1. amorphous In-Zn oxide (In:Zn = 2:1), metal atom (of those within 4 Å) whose 1s level changes most at an O vacancy (charge +2): r2SCAN ΔSCF (remark: not checked against measurements; a learned potential made the glass; without the cell's charged background, about 0.2 eV higher per unit of positive charge; some sites aren't minima in HSE06; some sites include a lasting rearrangement of the glass) average In 3d chemical shift at 24 indium sites from the mean indium binding energy in the defect-free film 0.23 eV, In 3d BE shift vs. the defect-free film's In mean (lowest of 24 In sites) -0.13 eV, ΔBE(In 3d) relative to the In mean in the defect-free film (max of 24 In sites) 0.72 eV, avg. ΔBE(In 3d) (5 sites bonded to 4 O, vs. mean In BE of the defect-free film) 0.38 eV, avg. ΔBE(In 3d) (16 sites bonded to 5 O, vs. mean In BE of the defect-free film) 0.20 eV, avg. ΔBE(In 3d) (3 sites bonded to 6 O, vs. mean In BE of the defect-free film) 0.17 eV
2. amorphous In-Ga-Zn oxide (In:Ga:Zn = 10:1:1), nearest metal to an H on metal at an O vacancy holding two H (charge 0): r2SCAN ΔSCF (remark: not checked against measurements; a learned potential made the glass; some sites include a lasting rearrangement of the glass) average In 3d chemical shift at 10 indium sites from the mean indium binding energy in the defect-free film 0.04 eV, In 3d BE shift vs. the defect-free film's In mean (lowest of 10 In sites) -0.24 eV, ΔBE(In 3d) relative to the In mean in the defect-free film (max of 10 In sites) 0.39 eV, dispersion (1 s.d.) of indium 3d core-level shifts among the 10 such sites occupied by indium 0.24 eV, ΔBE(In 3d) vs. the defect-free film's In mean, avg. of the 3 sites bonded to 4 O + 1 H 0.00 eV, ΔBE(In 3d) vs. the defect-free film's In mean, avg. of the 5 sites bonded to 5 O + 1 H 0.01 eV
3. a-In–Ga–Zn–O with cation ratio In:Ga:Zn = 5:1:3, In atom (neighbours O at 2.12, 2.14, 2.18, 2.19, 2.44 and 2.59 Å; nearest metal Zn at 3.31 Å; 2.68 Å from the defect) at interstitial H (charge +1; as a hydroxyl; nearest metals In at 2.6 Å, In at 2.6 Å, In at 2.7 Å, In at 2.7 Å and In at 2.8 Å): LAK ΔSCF on r2SCAN geometries (remark: not checked against measurements; a learned potential made the glass; without the cell's charged background, about 0.2 eV higher per unit of positive charge) ΔE_B(In 3d) with respect to the pristine-film In average 0.37 eV
4. low-density a-InGaZnO4 (ρ = 5.53 g/cm³), metal with a share of the trapped electrons at an O vacancy holding one H (charge -1; with two electrons trapped on metals): r2SCAN ΔSCF (remark: not checked against measurements; a learned potential made the glass; without the cell's charged background, about 0.2 eV higher per unit of positive charge; some sites may ionize in a larger cell; some sites aren't minima in HSE06; some sites include a lasting rearrangement of the glass; most sites are probably less stable than at charge +1) average In 3d chemical shift at 32 indium sites from the mean indium binding energy in the defect-free film -0.39 eV, In 3d BE shift vs. the defect-free film's In mean (lowest of 32 In sites) -1.20 eV, ΔBE(In 3d) relative to the In mean in the defect-free film (max of 32 In sites) 0.07 eV, avg. ΔBE(In 3d) (12 sites bonded to 3 O, vs. mean In BE of the defect-free film) -0.35 eV, avg. ΔBE(In 3d) (13 sites bonded to 4 O, vs. mean In BE of the defect-free film) -0.45 eV, ΔBE(In 3d) vs. the defect-free film's In mean, avg. of the 3 sites bonded to 4 O + 1 H -0.46 eV